- Ba₂Cu₄Zn₅ (001) surface (space group No. 12), 12.4-Å-thick slab: r2SCAN density of states within about 0.2 eV of the Fermi energy 0.474 states/eV per atom
- HfZrAsP (11-20) surface (space group No. 187), 7.4-Å-thick slab: PBEsol density of states within about 0.2 eV of the Fermi energy 0.621 states/eV per atom
- Cu₂AlTeSe₂ (100) surface (space group No. 36), 11.8-Å-thick slab: r2SCAN density of states within about 0.2 eV of the Fermi energy 0.641 states/eV per atom
- Fe₅Si (10-10) surface (space group No. 164), 6.8-Å-thick slab: HSE06 density of states within about 0.2 eV of the Fermi energy 0.317 states/eV per atom, spin polarization P close to the Fermi level -13.86 %, maximum spin magnetic moment on a single atom 3.058 μB
- CdSnSeTe (space group No. 160), nanosheet, number of layers: 4: r2SCAN+rVV10 density of states within about 0.2 eV of the Fermi energy 0.112 states/eV per atom
- WAs₂ (010) surface (space group No. 12), 9.9-Å-thick slab: r2SCAN density of states within about 0.2 eV of the Fermi energy 0.401 states/eV per atom
- Cs2TlMnCl6, (110) film, about 8 Å thick (on the ordered crystal's own axes), with Br for the outermost Cl: LDA density of states within about 0.2 eV of the Fermi energy 0.375 states/eV per atom, spin polarization P close to the Fermi level 100 %, maximum spin magnetic moment on a single atom 3.694 μB
- Sc₄Pd₂AuIn (space group No. 166): r2SCAN+SOC density of states within about 0.2 eV of the Fermi energy 0.645 states/eV per atom
- VRh (110) surface (space group No. 123), 3.8-Å-thick slab: r2SCAN density of states within about 0.2 eV of the Fermi energy 1.328 states/eV per atom
- Ti₅Pd (space group No. 123): r2SCAN density of states within about 0.2 eV of the Fermi energy 1.154 states/eV per atom
- Fe₂Co₃Ni₄ (100) surface (space group No. 12), 10.0-Å-thick slab: PBEsol density of states within about 0.2 eV of the Fermi energy 1.094 states/eV per atom, spin polarization P close to the Fermi level -69.67 %, maximum spin magnetic moment on a single atom 2.644 μB
- Nb₂Co, (101) slab, approximately 10 Å thick: PBEsol density of states within about 0.2 eV of the Fermi energy 1.158 states/eV per atom
- fluorite-type PtSn₂ (110) surface, 6.8-Å-thick slab: vdW-DF3-opt1 density of states within about 0.2 eV of the Fermi energy 0.641 states/eV per atom
- YNiAl4Ge2 (space group R-3m), (11-20) surface, 4.1 Å film: r2SCAN density of states within about 0.2 eV of the Fermi energy 0.301 states/eV per atom
- RhPdZnGa (space group F-43m), (110) surface, 12.7 Å film: vdW-DF3-opt1 density of states within about 0.2 eV of the Fermi energy 0.343 states/eV per atom
- SrMgPdGe₂ (100) surface (space group No. 119), 8.6-Å-thick slab: PBEsol (remark: doubtful) density of states within about 0.2 eV of the Fermi energy 0.475 states/eV per atom
- SmNi₂Ge₂ (100) surface (space group No. 139), 4.1-Å-thick slab: PBEsol density of states within about 0.2 eV of the Fermi energy 2.349 states/eV per atom, spin polarization P close to the Fermi level 74.90 %
- PtNi₂Ag₃O₆ (010) surface (space group No. 12), 4.5-Å-thick slab: PBEsol density of states within about 0.2 eV of the Fermi energy 0.422 states/eV per atom, spin polarization P close to the Fermi level 18.37 %, maximum spin magnetic moment on a single atom 0.958 μB
- Sn₄Bi₂P (10-11) surface (space group No. 166), 3.7-Å-thick slab: HSE06 density of states within about 0.2 eV of the Fermi energy 0.342 states/eV per atom
- Rh₄Co (001) surface (space group No. 12), 16.8-Å-thick slab: LDA density of states within about 0.2 eV of the Fermi energy 1.637 states/eV per atom, spin polarization P close to the Fermi level -7.52 %, maximum spin magnetic moment on a single atom 1.543 μB
- HfZrMoIr (110) surface (space group No. 216), 4.6-Å-thick slab: TASK density of states within about 0.2 eV of the Fermi energy 0.871 states/eV per atom
- Ti₅MoCu₂ (100) surface (space group No. 139), 8.9-Å-thick slab: HSE06 density of states within about 0.2 eV of the Fermi energy 0.888 states/eV per atom
- ScHfIr₂ (110) surface (space group No. 123), 6.6-Å-thick slab: PBEsol density of states within about 0.2 eV of the Fermi energy 0.617 states/eV per atom
- Ru₅Ir (10-10) surface (space group No. 189), 8.1-Å-thick slab: HSE06 density of states within about 0.2 eV of the Fermi energy 0.952 states/eV per atom